Calculated properties

PbHfO3 (space group P4mm) (+0.8% uniaxial strain along [001]) was studied in GGA-PBEsol, where its unit-cell edge length a equals 4.086 Å, its cell parameter along the c axis equals 4.213 Å, its density ρ equals 10.24 g/cm³, its mean nearest-neighbour distance equals 2.129 Å, its distance from oxygen to the closest atom in its first coordination shell equals 1.977 Å and its maximum first-shell bond length around oxygen equals 2.235 Å. Within GGA-PBE, layered perovskite Sr2RuO4 (space group I4/mmm) (+2.25% shear strain between [100] and [001]) is found to have a net spin moment of 0.04 μB/atom. Within PET-OMat-S+D3(BJ) (machine-learned potential), GaAl6As6Sb (space group R3m) is found to have a bulk elastic modulus of 68 GPa. Within MACE-MPA-0 (machine-learned potential), Sn4PbGe3 (space group Pm) is found to have a bulk elastic modulus of 36 GPa. Pd2GeSi (space group Pmn2_1) was studied in GGA-PBE, where its unit-cell edge length a equals 3.468 Å, its cell length b equals 5.817 Å, its cell parameter along the c axis equals 6.272 Å, its density ρ equals 8.229 g/cm³, its mean nearest-neighbour distance equals 2.495 Å and its distance from silicon to the closest atom in its first coordination shell equals 2.453 Å. Cs2PbZnBr6 (space group Pmm2) (at 1 GPa) was studied in DFT-LDA, where its unit-cell edge length a equals 5.601 Å, its cell length b equals 9.973 Å, its cell parameter along the c axis equals 5.816 Å, its density ρ equals 5.202 g/cm³, its mean nearest-neighbour distance equals 2.789 Å and its distance from cesium to the closest atom in its first coordination shell equals 3.622 Å. Pb2HfTiO6 (space group P4/mmm) was studied in GGA-PBE (remark: doubtful), where its electron effective mass m* equals 0.84 m₀. LaScO3 (space group P2/m) was studied in SevenNet-0 (machine-learned potential) (remark: without LO-TO splitting), where its top zone-centre optical mode equals 576 cm⁻¹. Within rigid-ion Morse (force field), Mg2TiGeO6 (space group R3) is found to have an elastic stiffness c44 of 59.89 GPa, an isotropic Poisson ratio (VRH) of 0.292, a v_L (polycrystal) of 8.191 km/s, an isotropic aggregate V_S of 4.437 km/s and a θ_D from the mean sound velocity of 678.8 K. Within GGA-PBE, Pt2GaBi (space group Pmmn) (-1% biaxial strain in the (001) plane) is found to have an electronic density of states near the Fermi level (within about 0.2 eV) of 0.390 states/eV per atom. Within rVV10, AsSb3 (space group Cm) (+1% biaxial strain in the (100) plane) is found to have a unit-cell edge length a of 12.08 Å, a cell length b of 4.270 Å, a cell parameter along the c axis of 4.915 Å, a density ρ of 5.773 g/cm³, a mean nearest-neighbour distance of 2.783 Å and a distance from arsenic to the closest atom in its first coordination shell of 2.706 Å. Within SevenNet-0+D3(BJ) (machine-learned potential), Al4SnSiO10 (space group Amm2) is found to have a formation energy from the elements of -2.73 eV/atom. Mg3Al2N4 (space group C2/c) (+2.4% uniaxial strain along [100]) was studied in revTPSS, where its electron effective mass m* equals 0.26 m₀. spinel CdIn2O4 (space group Fd-3m) (+1.5% biaxial strain in the (001) plane) was studied in GGA-PBEsol, where its calculated E_g (direct) equals 0.999 eV. Within GGA-PBE, Mn4H5 (space group P-42m) (on the lattice of Ti4H5) is found to have an electronic density of states near the Fermi level (within about 0.2 eV) of 0.362 states/eV per atom, a spin polarisation in the vicinity of the Fermi level of -30.14 % and a highest spin magnetic moment among all atomic sites of 3.236 Bohr magnetons. Within rVV10, a two-dimensional (2D) nanosheet of PbSb2Te4 is found to have an ionization potential (IP) of 5.30 eV.